{"compound": "IGZO", "space_group": "P2/m", "system": "gallium interstitial, with its cations ordered, net spin 1 μB at charge +2 and 0 μB at charge +1, in a metastable form at charge +2", "method": "DFT (r2SCAN)", "remark": "one charge is never the lowest (negative U); the same atoms are lower as another defect; from an extrapolated curve; such barriers missed their lab check, and real ones can be far lower", "classical barrier to electron trapping by the defect in charge state +2, from configuration-coordinate curves [eV]": 0.05, "Marcus electron-capture barrier, q = +2 [eV]": 0.06, "nonradiative hole capture barrier in the Marcus approximation, charge state +1 before capture [eV]": 0.38}
{"compound": "cobalt monosilicide(3 0 1) surface", "space_group": "P213", "system": "outer planes as cut: Si/Si/Si2/Co at depths of 0.0/0.1/0.3/0.6 Å", "method": "r2SCAN+rVV10//rev-vdW-DF2", "remark": "not checked against measurements", "γ_surf (at mid-range chemical potentials) [J m⁻²]": 2.50}
{"compound": "bare Cu(111)", "system": "reaction RuCp2 → C10H9Ru* + H* (by C-H scission; RuCp2 = bis(cyclopentadienyl)ruthenium) at a full inhibitor layer of butanethiol (bound by BuSH → C4H9S* + ½ H2; 6.1 per nm²), 1.48 nm² cell, gas at 10 Pa", "method": "transition-state theory on optB88-vdW//r2SCAN+rVV10", "remark": "not checked against measurements; a surface atom is drawn up, over an unknown barrier; from a constrained structure, not a true saddle; with estimated vibrations", "Arrhenius activation energy for reaction from the adsorbed state (250 °C) [eV]": 4.07, "log10 of the rate constant from the adsorbed state in s⁻¹ at 250 °C": -26.5, "decadic logarithm of the reaction probability per incident molecule at 250 °C": -38.8}
{"compound": "surface decomposition of SiHCl3* to SiHCl2* + Cl* on the Si termination of Mo3Si(110)", "method": "harmonic transition-state theory on r2SCAN+rVV10//rev-vdW-DF2", "remark": "the same calculation in rev-vdW-DF2 missed its lab check on barriers; DFT didn't follow the whole path", "log10(k_1/s⁻¹), forward step, T = 200 °C": 12.0, "log10(k_1/s⁻¹), forward step, T = 300 °C": 12.0, "log10(k_1/s⁻¹), forward step, T = 400 °C": 12.0, "log10 of the reverse reaction rate per site in s⁻¹ at unit coverages and 300 °C": 4.4, "base-10 logarithm of the reactive sticking coefficient at 300 °C": -0.2}
{"compound": "Mo(110) (clean surface)", "system": "HfCl4 adsorbed on a full inhibitor layer of aniline (bound by aniline → C6H6N* + ½ H2; 2.6 per nm²), less one molecule per cell,, 1.54 nm² cell", "method": "optB88-vdW//r2SCAN+rVV10", "remark": "not checked against measurements", "energy of molecular adsorption, with negative values meaning bound [eV]": -2.57}
{"compound": "the gas-phase oxidative addition Ru(tmm)(CO)2 + Si2H6 → Ru(SiH3)2(tmm)(CO)2", "system": "tmm: trimethylenemethane", "method": "transition-state theory with Eckart tunneling on ωB97M-V//ωB97X-D3(BJ)", "remark": "this method missed its lab check on rates; overstated, as the saddle lies below the reactants; may be far slower at low pressure", "log10 of the per-collision reaction probability at 100 °C in the high-pressure limit": -2.5, "log10 of the per-collision reaction probability at 200 °C in the high-pressure limit": -3.2, "log10 of the per-collision reaction probability at 300 °C in the high-pressure limit": -3.6, "log10 of the per-collision reaction probability at 400 °C in the high-pressure limit": -3.8}
{"compound": "SiH2 adsorbate on a clean CoSi2(111) substrate ending in a Si/Co/Si trilayer", "system": "coverage 0.91 per nm², intact", "method": "r2SCAN+rVV10", "surface preparation energy (distortion to the adsorption geometry) [eV]": 0.08, "adsorbate strain energy (distortion/interaction analysis) [eV]": 0.20, "interaction term of the adsorption energy, with adsorbate and surface in their deformed geometries [eV]": -4.22, "nonlocal dispersion contribution to the adsorption energy [eV]": -0.20, "change in zero-point energy upon adsorption [eV]": 0.14, "highest harmonic wavenumber of the adsorbate [cm-1]": 2197}
{"compound": "gas-phase reaction Ti(NHEt)(NMe2)3 → TiH(NMe2)3 + HN=CHMe", "method": "PBE0-D3(BJ)", "remark": "not checked against measurements", "molar enthalpy of reaction, Δ_rH_m, at 298 K [kJ/mol]": 189.2, "molar reaction entropy Δ_rS_m at 298 K and 1 bar [J/(mol K)]": 159}
{"compound": "gaseous Zr(C5H4SiMe3)(C7H7) (C5H4SiMe3 has SMILES C[Si](C)(C)c1cc[cH-]c1, C7H7 has SMILES C1=CC=C[CH-]C=C1)", "system": "from the crystal with space group P21/c, 4 formula units per primitive cell", "method": "rev-vdW-DF2", "molecular dipole moment [D]": 1.92, "lowest harmonic vibrational frequency [cm-1]": 17, "average Zr–C bond length [angstrom]": 2.412}
{"compound": "bare Ru(0001)", "system": "dicarbonyl(cyclopentadienyl)(ethyl)ruthenium adsorbed on a full inhibitor layer of bis(dimethylamino)dimethylsilane (bound by SiMe2(NMe2)2 → SiC6H17N2* + ½ H2; 1.9 per nm²), 1.57 nm² cell", "method": "optB88-vdW//r2SCAN+rVV10", "remark": "not checked against measurements", "energy of molecular adsorption, with negative values meaning bound [eV]": -0.77}
{"compound": "wurtzite Al0.67Sc0.33N doped with 2.08% La on the cation sites", "system": "stress-free, one quasi-random Al31Sc16LaN48 cell, single domain", "method": "DFT (LDA)", "remark": "the same calculation in r2SCAN+rVV10 missed its lab check", "33 component of the piezoelectric strain tensor d [pm/V]": 30.6, "31 component of the piezoelectric strain tensor d [pm/V]": -11.2, "15 component of the piezoelectric strain tensor d [pm/V]": -3.4, "effective d33,f of a film clamped by its substrate, along c [pm/V]": 14.46}
{"compound": "perovskite GdScO3", "system": "(001) film at +2% biaxial strain, space group P21/m", "method": "HSE06 on r2SCAN+rVV10 geometries", "remark": "not checked against measurements; 4f levels left out", "computed band gap [eV]": 6.29}
{"compound": "Sc–Au pair (neutral atoms, isolated)", "system": "lowest electronic state found", "method": "scalar-relativistic r2SCAN", "energy of the second-lowest electron configuration found relative to the lowest at r = 2 Å [eV]": 0.04, "energy of the second-lowest electron configuration found relative to the lowest at r = 2.2 Å [eV]": 0.28}
{"compound": "clean (100)-oriented TiN surface", "system": "reaction Ru(tmm)(CO)3 → Ru(tmm)(CO)2* + CO* (Ru(tmm)(CO)3 = tricarbonyl(trimethylenemethane)ruthenium) at a full inhibitor layer of 3-hexyne (bound by hexyne → C6H9* + ½ H2; 2.8 per nm²), 1.78 nm² cell", "method": "r2SCAN+rVV10", "remark": "not checked against measurements; from a constrained structure, not a true saddle; its electronic state is in doubt", "activation barrier from the adsorbed state [eV]": 1.66}
{"compound": "O-site Cl dopant in amorphous InGaZnO (In/Ga/Zn = 1/3/6)", "system": "at an O site originally bonded to Ga at 1.82 Å, Ga at 1.83 Å, Zn at 1.98 Å", "method": "HISS", "remark": "a learned potential made the glass; not checked against measurements; one site in one model; the ion has left its site, so it's more like an interstitial near a neutral vacancy", "(-1/+1) defect level below the bottom of the conduction band [eV]": 0.34}
{"compound": "the aqueous equilibrium [SnCl(H2O)3]⁺ + Cl⁻ ⇌ [SnCl2(H2O)2] + H2O", "method": "ωB97M-V/C-PCM//B3LYP-D4 with no outer waters", "remark": "the same calculation in ωB97M-V/SMD missed its lab check", "log10 of the stability constant at 25 °C": 9.6}
{"compound": "CSb3Zr5", "space_group": "P63/mcm", "system": "r2SCAN structure", "method": "PBEsol + Boltzmann transport with a constant mean free path", "remark": "the same calculation in r2SCAN missed its lab check", "apparent charge-carrier density from the modulus of the mean Hall constant at 295 K [×10²² cm⁻³]": 1.18, "Hall mobility at 295 K divided by the mean free path in nm [cm² V⁻¹ s⁻¹]": 2.21}
{"compound": "Hf0.5Zr0.5O2 in the tetragonal P42/nmc phase with 12.5% titanium substitution on the cation sublattice", "system": "clamped to the polar phase's (001) plane at +2% biaxial strain, in its own lowest orientation, one quasi-random Hf14Zr14Ti4O64 cell", "method": "r2SCAN+rVV10", "remark": "the tetragonal cell is distorted, and is tetragonal only on average", "ECN(O)": 3.0, "mean bond length around O [angstrom]": 2.093}
{"compound": "*Ir(CH2CHCH2)(CO)3 + *O → *Ir(CH2CCH2)(CO)3 + *OH on Ir(211)", "method": "r2SCAN+rVV10//rev-vdW-DF2", "remark": "this method puts whole depositions too far uphill", "ΔE of reaction with adsorbates at infinite separation [eV]": -0.88}
{"compound": "amorphous indium gallium zinc oxide with an atomic ratio of In:Ga:Zn = 1:4:1", "system": "Ga atom (neighbours O at 1.85, 1.87, 1.88 and 1.95 Å; nearest metal Ga at 2.93 Å; 5.34 Å from the defect) at an O vacancy (charge +1; the missing O was bonded to 3 Ga; nearest metals Ga at 1.8 Å, Ga at 2.4 Å, Ga at 2.8 Å, Ga at 2.9 Å and Ga at 3.1 Å)", "method": "LAK on r2SCAN geometries", "remark": "a learned potential made the glass; this form is never the stable one in HSE06", "spin-up minus spin-down s-electron count in the atomic PAW sphere [electrons]": 0.003, "p-orbital spin population in the atom's PAW sphere [electrons]": 0.002, "local d spin magnetization in the PAW sphere [electrons]": 0.000}
{"compound": "reaction CBr3(g) + e⁻ → CBr2⁺(g) + Br⁻(g) + e⁻", "method": "CCSD(T)//ωB97X-D3(BJ)", "remark": "not checked against measurements", "thermochemical threshold at 0 K [eV]": 7.80}
{"compound": "HfCl4 adsorbed on bare θ-TaN(0001), ending in Ta", "system": "coverage 1.12 per nm², intact", "method": "rev-vdW-DF2", "remark": "partly dissociated, with a bond stretched by over 18%; the surface is metastable, as it has a lower form; at best metastable, as a reacted form is lower in r2SCAN+rVV10", "shortest bond from adsorbate Hf to surface Ta [angstrom]": 2.84}
{"compound": "O–S pair (neutral atoms, isolated)", "system": "lowest electronic state found, relative to the separate atoms", "method": "scalar-relativistic MP2", "remark": "not checked against measurements", "interatomic potential energy U(r) at r = 0.8 Å [eV]": 65.86, "interatomic potential energy U(r) at r = 0.9 Å [eV]": 32.60, "interatomic potential energy U(r) at r = 1 Å [eV]": 13.94, "interatomic potential energy U(r) at r = 1.1 Å [eV]": 3.690, "interatomic potential energy U(r) at r = 1.2 Å [eV]": -1.732, "interatomic potential energy U(r) at r = 1.3 Å [eV]": -4.391}
{"compound": "bixbyite indium oxide", "space_group": "Ia-3", "system": "yttrium on the indium site, charge 0, on the In site with 6 O at 2.13 to 2.23 Å, atom: O with 3 In at 2.16 to 2.24 Å and 1 Y at 2.20 Å, 2.2 Å from the defect", "method": "DFT (r2SCAN)", "net Bader charge on O in the ground state [e]": -1.33, "Δq_Bader(O) relative to the pristine bulk [e]": -0.04}